crystal, symmetry, method, result, expt.
V3Si, "Pm-3m, cubic", r2SCAN meta-GGA, volumetric mass density 5.779 g/cc; average nearest-neighbour interatomic distance 2.639 Å; unit cell dimension a 3.732 Å; mean bond length between the V site and its 12 nearest neighbours 2.639 Å, V3Si (Pm-3n): density = 5.62 g/cm³
Ba3SrZnAu, "Pmm2, orthorhombic", r2SCAN meta-GGA, volumetric mass density 5.035 g/cc; average nearest-neighbour interatomic distance 3.394 Å; unit cell dimension a 5.578 Å; b lattice parameter 5.685 Å; unit-cell edge length c 7.924 Å; mean interatomic distance between strontium and its 4 nearest neighbouring atoms 3.423 Å, -
TaNb5, "C2/m, monoclinic", r2SCAN meta-GGA, volumetric mass density 9.911 g/cc; average nearest-neighbour interatomic distance 2.841 Å; unit cell dimension a 9.905 Å; b lattice parameter 4.666 Å; unit-cell edge length c 5.727 Å; conventional unit-cell parameter β 125.2 °, -
MgGeSbAsO8, "Cm, monoclinic", HSE06 hybrid DFT, volumetric mass density 4.861 g/cc; average nearest-neighbour interatomic distance 1.785 Å; unit cell dimension a 8.160 Å; b lattice parameter 5.495 Å; unit-cell edge length c 6.429 Å; conventional unit-cell parameter β 91.93 °, -
ScW2Si2, "P4/mbm, tetragonal", r2SCAN meta-GGA, volumetric mass density 10.19 g/cc; average nearest-neighbour interatomic distance 2.575 Å; unit cell dimension a 6.824 Å; unit-cell edge length c 3.280 Å; mean bond length between the W site and its 6 nearest neighbours 2.586 Å, -
HfPdPb, "F-43m, cubic", r2SCAN meta-GGA, volumetric mass density 12.45 g/cc; average nearest-neighbour interatomic distance 2.773 Å; unit cell dimension a 6.403 Å; mean bond length between the Pd site and its 8 nearest neighbours 2.773 Å, -
TiGe2O6, "P-31m, trigonal", r2SCAN meta-GGA, volumetric mass density 5.571 g/cc; average nearest-neighbour interatomic distance 1.898 Å; unit cell dimension a 4.803 Å; unit-cell edge length c 4.313 Å; mean bond length between the Ge site and its 6 nearest neighbours 1.887 Å, -
Mg3NbSbO8, R3m, r2SCAN meta-GGA, volumetric mass density 4.446 g/cc; average nearest-neighbour interatomic distance 1.916 Å; unit cell dimension a 6.115 Å; unit-cell edge length c 14.38 Å; mean interatomic distance between antimony and its 4 nearest neighbouring atoms 1.889 Å; mean interatomic distance between niobium and its 4 nearest neighbouring atoms 1.857 Å, -